DFT results

According to LAK on r²SCAN geometries, an O atom (bonded to 1 In and 2 Ga; 3.00 Å from the defect) at an O vacancy holding one H (charge -1; as H on metal; the missing O was bonded to 1 In, 1 Ga and 1 Zn; nearest metals Ga at 1.6 Å, In at 1.9 Å, Zn at 1.9 Å, Ga at 3.2 Å and In at 3.5 Å) in a-InGaZnO₄ cooled at a rate of 3 × 10¹² K/s (remark: such values missed their lab check; a learned potential made the glass; metals trap two of the electrons, and in HSE06 such forms are almost never as stable as charge +1; includes a lasting rearrangement of the glass) has an oxygen-17 quadrupolar coupling C_Q of 5.12 MHz. According to LAK on r²SCAN geometries, an O atom (bonded to 1 In and 2 Ga; 2.81 Å from the defect) at an O vacancy holding one H (charge +1; as H on metal; the missing O was bonded to 2 In and 1 Ga; nearest metals In at 1.9 Å, In at 2.1 Å, Ga at 2.7 Å, Ga at 3.1 Å and Ga at 3.4 Å) in amorphous 3:2:1 indium-gallium-zinc oxide (remark: such values missed their lab check; a learned potential made the glass) has an oxygen-17 quadrupolar coupling C_Q of 5.50 MHz. At the LAK on r²SCAN geometries level, an O atom (bonded to 2 In and 1 Zn; 2.83 Å from the defect) at interstitial H (charge -1; as a hydroxyl; nearest metals In at 2.6 Å, In at 2.8 Å, In at 2.8 Å, In at 2.8 Å and In at 3.2 Å) in indium zinc oxide (amorphous, 2 In per 1 Zn) (remark: such values missed their lab check; a learned potential made the glass; it may ionize in a larger cell; metals trap two of the electrons, and in HSE06 such forms are almost never as stable as charge +1; includes a lasting rearrangement of the glass) shows an oxygen-17 quadrupolar coupling C_Q of 4.41 MHz. At the r²SCAN with semicore states level, an O atom (bonded to 2 In and 2 Ga at 1.90 to 2.33 Å) in indium gallium oxide (amorphous, 2 In per 1 Ga) (pristine, quenched model 8) (remark: such values missed their lab check; a learned potential made the glass) shows an oxygen-17 quadrupolar coupling C_Q of -1.96 MHz. According to r2SCAN meta-GGA, an O atom (bonded to 3 Ga; 3.03 Å from the defect) at an O vacancy with one H 3.5 Å away (charge -1; as H on metal; the missing O was bonded to 2 Ga and 1 Zn; the metals nearest to the vacant site are Ga at 1.3 Å, Ga at 1.8 Å, Zn at 2.1 Å, Ga at 3.2 Å and Ga at 3.5 Å) in gallium zinc oxide (amorphous, 2 Ga per 1 Zn) (remark: such values missed their lab check; a learned potential made the glass; metals trap two of the electrons) has an oxygen-17 quadrupolar coupling C_Q of 4.43 MHz and a η (EFG) of 0.81. According to r2SCAN meta-GGA, an O atom (bonded to 3 Ga; 3.05 Å from the defect) at an O vacancy (charge 0; the missing O was bonded to 2 Ga; nearest metals Ga at 1.4 Å, Ga at 1.6 Å, Ga at 2.7 Å, Ga at 3.6 Å and Ga at 3.6 Å) in amorphous Ga2O3 (remark: such values missed their lab check; a learned potential made the glass) has an oxygen-17 quadrupolar coupling C_Q of 3.84 MHz and a η (EFG) of 0.51. According to HSE06 on r²SCAN geometries, an O atom (bonded to 1 In and 2 Ga; 2.78 Å from the defect) at interstitial H (charge +1; as a hydroxyl; nearest metals Zn at 2.4 Å, Zn at 2.5 Å, Zn at 2.7 Å, Zn at 2.8 Å and Ga at 3.1 Å) in amorphous 3:1:2 indium-gallium-zinc oxide (remark: such values missed their lab check; a learned potential made the glass; the sign means little, as η is near 1) has an oxygen-17 quadrupolar coupling C_Q of 4.84 MHz. At the LAK on r²SCAN geometries level, an O atom (bonded to 2 In and 1 Zn; 3.30 Å from the defect) at an O vacancy (charge +2; the missing O was bonded to 2 In and 2 Zn; nearest metals In at 2.4 Å, In at 2.4 Å, Zn at 2.6 Å, Zn at 3.4 Å and Zn at 3.5 Å) in amorphous In-Ga-Zn oxide (In:Ga:Zn = 2:1:3) (remark: such values missed their lab check; a learned potential made the glass) shows an oxygen-17 quadrupolar coupling C_Q of 5.15 MHz. According to LAK on r²SCAN geometries, an O atom (bonded to 4 In; 3.21 Å from the defect) at two interstitial H from a split H2 (charge 0; as one H on metal and a hydroxyl; the metals nearest to either H are In at 1.7 Å, In at 2.7 Å, In at 2.8 Å, In at 2.9 Å and In at 3.2 Å) in amorphous In2O3 (remark: such values missed their lab check; a learned potential made the glass; includes a lasting rearrangement of the glass) has an oxygen-17 quadrupolar coupling C_Q of -1.53 MHz. According to LAK on r²SCAN geometries, an O atom (bonded to 2 In and 1 Ga; 3.53 Å from the defect) at an O vacancy holding one H (charge -1; as H on metal; the missing O was bonded to 2 In and 2 Ga; nearest metals In at 1.6 Å, In at 2.1 Å, Ga at 2.2 Å, Ga at 2.3 Å and Zn at 3.4 Å) in amorphous In-Ga-Zn oxide (In:Ga:Zn = 2:3:1) (remark: such values missed their lab check; a learned potential made the glass; metals trap two of the electrons, and in HSE06 such forms are almost never as stable as charge +1) has an oxygen-17 quadrupolar coupling C_Q of 3.82 MHz. According to LAK on r²SCAN geometries, an O atom (bonded to 3 In and 1 Zn; 2.81 Å from the defect) (the lower in coupling of 2 such) at an O vacancy with one H 4.1 Å away (charge +1; as H on metal; the missing O was bonded to 4 In; the metals nearest to the vacant site are In at 2.2 Å, In at 2.3 Å, In at 2.5 Å, In at 2.7 Å and Zn at 2.9 Å) in indium zinc oxide (amorphous, 5 In per 1 Zn) (remark: such values missed their lab check; a learned potential made the glass; the sign means little, as η is near 1) has an oxygen-17 quadrupolar coupling C_Q of -2.20 MHz. According to LAK on r²SCAN geometries, an O atom (bonded to 2 In and 2 Zn; 2.93 Å from the defect) at an O vacancy (charge 0; the missing O was bonded to 1 In and 3 Zn; nearest metals Zn at 1.7 Å, In at 2.4 Å, Zn at 2.4 Å, Zn at 2.7 Å and Zn at 3.0 Å) in amorphous In-Zn oxide (In:Zn = 1:2) (remark: such values missed their lab check; a learned potential made the glass) has an oxygen-17 quadrupolar coupling C_Q of -1.64 MHz. At the HSE06 on r²SCAN geometries level, an O atom (bonded to 1 Ga and 3 Zn; 2.86 Å from the defect) at interstitial H (charge +1; as a hydroxyl; nearest metals Ga at 2.5 Å, Zn at 2.6 Å, Zn at 2.9 Å, Zn at 2.9 Å and Zn at 3.0 Å) in gallium zinc oxide (amorphous, 1 Ga per 5 Zn) (remark: such values missed their lab check; a learned potential made the glass) shows an oxygen-17 quadrupolar coupling C_Q of 1.73 MHz. According to HSE06 on r²SCAN geometries, an O atom (bonded to 3 In; 2.28 Å from the defect) at an O vacancy holding two H (charge 0; as two H on metals; the missing O was bonded to 2 In and 2 Ga; nearest metals Ga at 1.8 Å, In at 2.3 Å, Ga at 2.5 Å, In at 2.6 Å and Ga at 3.5 Å) in indium gallium oxide (amorphous, 3 In per 1 Ga) (remark: such values missed their lab check; a learned potential made the glass) has an oxygen-17 quadrupolar coupling C_Q of 6.55 MHz. At the HSE06 on r²SCAN geometries level, an O atom (bonded to 3 In and 1 Ga; 3.77 Å from the defect) at interstitial H (charge +1; as a hydroxyl; nearest metals Zn at 2.5 Å, In at 2.7 Å, In at 2.8 Å, In at 2.8 Å and In at 3.4 Å) in amorphous In-Ga-Zn oxide (In:Ga:Zn = 10:1:1) (remark: such values missed their lab check; a learned potential made the glass) shows an oxygen-17 quadrupolar coupling C_Q of 3.38 MHz. According to LAK on r²SCAN geometries, an O atom (bonded to 3 Ga; 2.55 Å from the defect) at an O vacancy holding one H (charge -1; as H on metal; the missing O was bonded to 3 Ga; nearest metals Ga at 1.7 Å, Ga at 1.8 Å, Ga at 2.2 Å, In at 3.2 Å and Ga at 3.4 Å) in indium gallium oxide (amorphous, 1 In per 5 Ga) (remark: such values missed their lab check; a learned potential made the glass; metals trap two of the electrons, and in HSE06 such forms are almost never as stable as charge +1) has an oxygen-17 quadrupolar coupling C_Q of 6.31 MHz. At the LAK on r²SCAN geometries level, an O atom (bonded to 1 In, 1 Ga and 2 Zn; 2.34 Å from the defect) at an O vacancy holding one H (charge +1; as H on metal; the missing O was bonded to 1 Ga and 3 Zn; nearest metals Zn at 1.6 Å, Ga at 2.3 Å, Zn at 2.5 Å, Ga at 3.0 Å and Zn at 3.2 Å) in amorphous 1:3:6 indium-gallium-zinc oxide (remark: such values missed their lab check; a learned potential made the glass; the sign means little, as η is near 1) shows an oxygen-17 quadrupolar coupling C_Q of -2.26 MHz. At the HSE06 on r²SCAN geometries level, an O atom (bonded to 2 In and 2 Zn; 3.18 Å from the defect) at an O vacancy (charge +2; the missing O was bonded to 2 In and 2 Zn; nearest metals In at 2.2 Å, Zn at 2.5 Å, Zn at 2.5 Å, Zn at 2.9 Å and Zn at 3.2 Å) in amorphous 5:1:6 indium-gallium-zinc oxide (remark: such values missed their lab check; a learned potential made the glass; includes a lasting rearrangement of the glass) shows an oxygen-17 quadrupolar coupling C_Q of -2.50 MHz. At the r2SCAN meta-GGA level, an O atom (bonded to 2 In and 1 Ga; 2.75 Å from the defect) at an O vacancy with one H 2.3 Å away (charge -1; as H on metal; the missing O was bonded to 1 In, 1 Ga and 1 Zn; the metals nearest to the vacant site are Ga at 1.6 Å, In at 1.8 Å, Zn at 2.6 Å, Zn at 2.9 Å and Ga at 3.4 Å) in amorphous 2:1:1 indium-gallium-zinc oxide (remark: such values missed their lab check; a learned potential made the glass; metals trap two of the electrons, and in HSE06 such forms are almost never as stable as charge +1) shows an oxygen-17 quadrupolar coupling C_Q of 5.39 MHz and a η (EFG) of 0.39. At the LAK on r²SCAN geometries level, an O atom (bonded to 2 In and 2 Zn; 2.62 Å from the defect) at an O vacancy (charge 0; the missing O was bonded to 2 In and 2 Zn; nearest metals In at 1.5 Å, Zn at 2.0 Å, In at 2.5 Å, Zn at 2.5 Å and Zn at 3.3 Å) in indium zinc oxide (amorphous, 1 In per 5 Zn) (remark: such values missed their lab check; a learned potential made the glass; includes a lasting rearrangement of the glass) shows an oxygen-17 quadrupolar coupling C_Q of 3.32 MHz. At the LAK on r²SCAN geometries level, an O atom (bonded to 3 Ga; 2.92 Å from the defect) at an O vacancy holding two H (charge 0; as two H on metals; the missing O was bonded to 1 In, 1 Ga and 1 Zn; nearest metals Ga at 1.7 Å, Zn at 2.1 Å, In at 2.3 Å, Ga at 3.3 Å and Ga at 3.7 Å) in amorphous In-Ga-Zn oxide (In:Ga:Zn = 1:4:1) (remark: such values missed their lab check; a learned potential made the glass) shows an oxygen-17 quadrupolar coupling C_Q of 5.45 MHz. At the HSE06 on r²SCAN geometries level, an O atom (bonded to 3 Ga; 3.97 Å from the defect) at interstitial H (charge -1; as a hydroxyl; nearest metals Ga at 2.3 Å, Ga at 2.5 Å, Ga at 2.5 Å, Ga at 2.6 Å and In at 3.0 Å) in indium gallium oxide (amorphous, 1 In per 2 Ga) (remark: such values missed their lab check; a learned potential made the glass; metals trap two of the electrons, and in HSE06 such forms are almost never as stable as charge +1; includes a lasting rearrangement of the glass) shows an oxygen-17 quadrupolar coupling C_Q of 4.57 MHz. At the r²SCAN with semicore states level, an O atom (bonded to 2 Ga and 1 Zn at 1.81 to 1.93 Å) in amorphous Ga-Zn oxide (Ga:Zn = 1:1) (defect-free, quenched sample 7) (remark: such values missed their lab check; a learned potential made the glass) shows an oxygen-17 quadrupolar coupling C_Q of 5.12 MHz. According to LAK on r²SCAN geometries, an O atom (bonded to 2 Ga and 1 Zn; 2.94 Å from the defect) at an O vacancy (charge 0; the missing O was bonded to 2 Ga and 1 Zn; nearest metals Ga at 1.6 Å, Ga at 1.7 Å, Zn at 2.6 Å, Ga at 3.0 Å and Ga at 3.3 Å) in gallium zinc oxide (amorphous, 5 Ga per 1 Zn) (remark: such values missed their lab check; a learned potential made the glass) has an oxygen-17 quadrupolar coupling C_Q of 4.63 MHz. At the r2SCAN meta-GGA level, an O atom (bonded to 1 In and 3 Zn; 3.49 Å from the defect) at interstitial H (charge -1; as a hydroxyl; nearest metals Zn at 2.3 Å, Zn at 2.5 Å, Zn at 2.5 Å, Zn at 2.6 Å and Ga at 2.9 Å) in amorphous 1:1:4 indium-gallium-zinc oxide (remark: such values missed their lab check; a learned potential made the glass; it may ionize in a larger cell; metals trap two of the electrons, and in HSE06 such forms are almost never as stable as charge +1; includes a lasting rearrangement of the glass) shows an oxygen-17 quadrupolar coupling C_Q of 1.96 MHz and a η (EFG) of 0.83. According to r2SCAN meta-GGA, an O atom (bonded to 2 Ga and 1 Zn; 3.29 Å from the defect) at an O vacancy (charge 0; the missing O was bonded to 1 Ga and 3 Zn; nearest metals Zn at 1.4 Å, Ga at 1.7 Å, Zn at 2.5 Å, Zn at 2.7 Å and Zn at 2.8 Å) in gallium zinc oxide (amorphous, 1 Ga per 2 Zn) (remark: such values missed their lab check; a learned potential made the glass) has an oxygen-17 quadrupolar coupling C_Q of 4.44 MHz and a η (EFG) of 0.74. At the HSE06 on r²SCAN geometries level, an O atom (bonded to 3 In; 3.35 Å from the defect) at an O vacancy with one H 4.1 Å away (charge -1; as H on metal; the missing O was bonded to 3 In and 1 Ga; the metals nearest to the vacant site are In at 1.6 Å, In at 1.7 Å, In at 2.5 Å, In at 3.3 Å and In at 3.4 Å) in amorphous 4:1:1 indium-gallium-zinc oxide (remark: such values missed their lab check; a learned potential made the glass; it may ionize in a larger cell; metals trap two of the electrons, and in HSE06 such forms are almost never as stable as charge +1) shows an oxygen-17 quadrupolar coupling C_Q of 5.56 MHz. According to LAK on r²SCAN geometries, an O atom (bonded to 4 In; to 3 In without the defect; 3.46 Å from the defect) at interstitial H (charge +1; as a hydroxyl; nearest metals Zn at 2.5 Å, Zn at 2.6 Å, Zn at 2.6 Å, In at 2.6 Å and In at 2.8 Å) in indium zinc oxide (amorphous, 1 In per 1 Zn) (remark: such values missed their lab check; a learned potential made the glass) has an oxygen-17 quadrupolar coupling C_Q of -2.37 MHz. According to r2SCAN meta-GGA, an O atom (bonded to 2 In and 2 Zn; 3.87 Å from the defect) at interstitial H (charge +1; as a hydroxyl; nearest metals Zn at 2.4 Å, Zn at 2.6 Å, Zn at 2.8 Å, Ga at 2.9 Å and In at 3.0 Å) in amorphous 1:1:2 indium-gallium-zinc oxide (remark: such values missed their lab check; a learned potential made the glass; includes a lasting rearrangement of the glass) has an oxygen-17 quadrupolar coupling C_Q of -1.85 MHz and a η (EFG) of 0.16. According to LAK on r²SCAN geometries, an O atom (bonded to 2 Ga and 1 Zn; 2.44 Å from the defect) at an O vacancy (charge 0; the missing O was bonded to 3 Ga; nearest metals Ga at 1.6 Å, Ga at 2.5 Å, Zn at 2.6 Å, Ga at 2.6 Å and Ga at 3.3 Å) in amorphous 1:3:2 indium-gallium-zinc oxide (remark: such values missed their lab check; a learned potential made the glass) has an oxygen-17 quadrupolar coupling C_Q of 4.60 MHz. At the LAK on r²SCAN geometries level, an O atom (bonded to 2 In and 1 Zn; 2.95 Å from the defect) at an O vacancy (charge +2; the missing O was bonded to 2 In, 1 Ga and 1 Zn; nearest metals Zn at 2.0 Å, Ga at 2.5 Å, In at 2.6 Å, In at 2.7 Å and Ga at 2.8 Å) in amorphous In-Ga-Zn oxide (In:Ga:Zn = 2:1:2) (remark: such values missed their lab check; a learned potential made the glass) shows an oxygen-17 quadrupolar coupling C_Q of 5.07 MHz.